DFT results

the reaction AlH3(N(CH3)3)* → AlH3* + N(CH3)3* on Mo(110) precovered with 8.0 Cl per nm² (1.12 nm² cell) was studied in RPBE//rev-vdW-DF2 (remark: the barrier may be too high, as the path starts above the reactants' lowest state; the layer rearranges into a higher form than its reference, and a lower one may exist; only an estimate, as no saddle converged), where its transition-state level on the energy profile, with the gas-phase reactant as zero equals 1.24 eV.

Zn(C2H5)2(ads) → Zn(C2H5)(ads) + C2H5(ads) on Cl-covered Ir(111), initial Cl coverage 6.8 atoms nm⁻² (simulation cell of 1.03 nm² in the surface plane) was studied in rev-vdW-DF2 (remark: this method missed its lab check on clean surfaces' barriers; the saddle is mainly another motion than the bond's breaking), where its transition-state level on the energy profile, with the gas-phase reactant as zero equals -1.19 eV and its coverage-induced shift of the transition-state energy from its clean-surface value, both relative to the gas phase equals 0.64 eV.

Within RPBE//rev-vdW-DF2, the reaction Ru(CH3)Cp(CO)2* → Ru(CH3)(CO)2* + (Cp)* on Ru(0001) precovered with 7.5 CO per nm² (1.59 nm² cell) (remark: the barrier may be too high, as the path starts above the reactants' lowest state; the path may rise further; only an estimate, as no saddle converged) is found to have a transition-state level on the energy profile, with the gas-phase reactant as zero of 3.26 eV.

RhCl(CO)2* → Rh(CO)2* + Cl* on Rh(211) precovered with 7.5 NH/nm² (simulation cell of 1.07 nm² in the surface plane) was studied in RPBE//rev-vdW-DF2 (remark: the layer rearranges into a higher form than its reference, and a lower one may exist), where its transition-state level on the energy profile, with the gas-phase reactant as zero equals -1.36 eV.

Within RPBE//rev-vdW-DF2, the reaction Si2Cl6* → 2 SiCl3* on Si-terminated tetragonal MoSi2(112) precovered with 3.2 PF3 per nm² (simulation cell of 1.24 nm² in the surface plane) (remark: a lower path may have been missed; only an estimate, as no saddle converged) is found to have a transition-state level on the energy profile, with the gas-phase reactant as zero of 2.26 eV.

Within RPBE//rev-vdW-DF2, the reaction AlH2(CH3)* → AlH(CH3)* + H* on Al/Ru-terminated RuAl(110) (remark: the top lies below the separated reactants or products) is found to have a transition-state level on the energy profile, with the gas-phase reactant as zero of -3.33 eV.

the SiHCl3* → SiHCl2* + Cl* step on TaSi2(10-12) with Si termination and 7.9 Cl per nm² preadsorbed (simulation cell of 1.53 nm² in the surface plane) was studied in RPBE//rev-vdW-DF2 (remark: the layer has a lower arrangement that the search missed; the surface itself rearranges; counts from the reactant's rearranged layer; the top may be too high, as its layer is in a higher form than the reactant's; may include a further rebuilding of the surface), where its transition-state level on the energy profile, with the gas-phase reactant as zero equals 3.12 eV.

Within RPBE//rev-vdW-DF2, SiH2Cl2* dissociation to SiHCl2* and H* on the Ni/Si-terminated NiSi(111) surface at a preadsorbed Cl coverage of 6.9 nm⁻² (simulation cell of 1.16 nm² in the surface plane) is found to have a transition-state level on the energy profile, with the gas-phase reactant as zero of 1.62 eV.

the reaction Ti(N(CH3)2)4* → Ti(CH3NCH2)(N(CH3)2)3* + H* on Si-terminated C54-TiSi2(111) precovered with 13.2 H per nm² (simulation cell of 1.82 nm² in the surface plane) was studied in RPBE//rev-vdW-DF2 (remark: the layer has a lower arrangement that the search missed; the surface itself rearranges; counts from the reactant's rearranged layer; the search may have missed a lower arrangement of the layer; may include a further rebuilding of the surface; any barrier to entering the layer is left out), where its transition-state level on the energy profile, with the gas-phase reactant as zero equals 2.49 eV.

the reaction Co(CO)4* → Co(CO)3* + CO* on Co/Si-terminated CoSi(100) precovered with 3.4 CO per nm² (1.17 nm² cell) was studied in RPBE//rev-vdW-DF2 (remark: only an estimate, as no saddle converged; the top lies below the separated reactants or products), where its transition-state level on the energy profile, with the gas-phase reactant as zero equals -0.95 eV.

the reaction AlI3* → AlI2* + I* on Al/Sc-terminated Al3Sc(111) precovered with 2.5 (MeCp) per nm² (2.03 nm² cell) was studied in rev-vdW-DF2 (remark: this method missed its lab check on clean surfaces' barriers; the surface itself rearranges; may include a further rebuilding of the surface), where its transition-state level on the energy profile, with the gas-phase reactant as zero equals -1.54 eV.

Within optB88-vdW//rev-vdW-DF2, the reaction Si3H8* → SiH3SiH2SiH2* + H* on Si-terminated NbSi2(10-12) precovered with 16.3 F per nm² (1.53 nm² cell) (remark: the same calculation in rev-vdW-DF2 missed its lab check on clean surfaces' barriers; the layer has a lower arrangement that the search missed; the barrier may be far too high, as the path may not begin at the reactant's lowest pose; the surface itself rearranges; counts from the reactant's rearranged layer; the top may be too high, as its layer is in a higher form than the reactant's; may include a further rebuilding of the surface) is found to have a transition-state level on the energy profile, with the gas-phase reactant as zero of 1.48 eV.

Within r²SCAN+rVV10//rev-vdW-DF2, the reaction Co(CH2CHCH2)(CO)3* → Co(CH2CHCH2)(CO)2* + CO* on Si-terminated CoSi2(111) precovered with 5.4 CH3 per nm² (simulation cell of 1.49 nm² in the surface plane) (remark: the same calculation in rev-vdW-DF2 missed its lab check on clean surfaces' barriers; the surface itself rearranges; any barrier to entering the layer is left out; only an estimate, as no saddle converged) is found to have a transition-state level on the energy profile, with the gas-phase reactant as zero of -0.79 eV.